First-principles data

- IrNaF<sub>6</sub> (space group #148): r²SCAN electron effective mass m<sub>e</sub>* along the c direction 48 m_e
- Rb<sub>3</sub>Al<sub>2</sub>P<sub>3</sub>O<sub>12</sub> (space group #36): r²SCAN electron effective mass m<sub>e</sub>* along the c direction 0.51 m_e, electron effective mass along the b axis 0.52 m_e, effective mass of electrons along the crystallographic a axis 0.52 m_e
- ScYRbBr<sub>6</sub> (space group #163): r2SCAN+rVV10 m<sub>e</sub>* in the ab plane 3.4 m_e
- TcNa<sub>3</sub>KO<sub>5</sub> (space group #12): r²SCAN effective mass of electrons along the crystallographic a axis 3.5 m_e, electron effective mass along the b axis 8.0 m_e
- CoKO<sub>2</sub> (space group #129): r2SCAN+U m<sub>e</sub>* in the ab plane 3.8 m_e, electron effective mass m<sub>e</sub>* along the c direction 5.9 m_e
- CaSiSe<sub>3</sub> (space group #14): r2SCAN+rVV10 electron effective mass at 14° from c* 0.49 m_e, electron effective mass along the b axis 1.8 m_e, conduction-band effective mass at 14° from the a axis 3.4 m_e
- CsSnBi (space group P63mc): r2SCAN+rVV10 m<sub>e</sub>* in the ab plane 0.28 m_e, electron effective mass m<sub>e</sub>* along the c direction 0.22 m_e
- NbZnF<sub>6</sub> (space group #149): r²SCAN electron effective mass m<sub>e</sub>* along the c direction 36 m_e
- Ga<sub>2</sub>BiCaO<sub>6</sub> (space group #146): r²SCAN m<sub>e</sub>* in the ab plane 0.63 m_e, electron effective mass m<sub>e</sub>* along the c direction 1.0 m_e
- FeLiN (space group #62): r²SCAN electron effective mass m<sub>e</sub>* along the c direction 0.40 m_e, effective mass of electrons along the crystallographic a axis 0.90 m_e, electron effective mass along the b axis 1.4 m_e
- MnBiAgCl<sub>6</sub> (space group #163): r2SCAN+U+rVV10 m<sub>e</sub>* in the ab plane 0.77 m_e, electron effective mass m<sub>e</sub>* along the c direction 6.0 m_e
- AlBa<sub>3</sub>P<sub>3</sub> (space group #14): r2SCAN+rVV10 effective electron mass at 2° to the [101] direction 0.55 m_e, electron effective mass along the b axis 0.76 m_e, effective electron mass at 18° to the [10−1] direction 1.6 m_e
- PdHgTl<sub>2</sub>Cl<sub>6</sub> (space group #12): r2SCAN+rVV10 electron effective mass along the b axis 0.69 m_e, m<sub>e</sub>* at 10° from c 3.7 m_e, effective electron mass at 10° to the a* axis 15 m_e
- ZnGeF<sub>6</sub> (space group #163): r²SCAN m<sub>e</sub>* in the ab plane 0.54 m_e, electron effective mass m<sub>e</sub>* along the c direction 0.48 m_e
- FrAg3O2 (space group P-3m1): r2SCAN+rVV10 m<sub>e</sub>* in the ab plane 0.89 m_e, electron effective mass m<sub>e</sub>* along the c direction 2.3 m_e
- In<sub>2</sub>GeS (space group #122): r2SCAN+rVV10 m<sub>e</sub>* in the ab plane 0.050 m_e, electron effective mass m<sub>e</sub>* along the c direction 0.044 m_e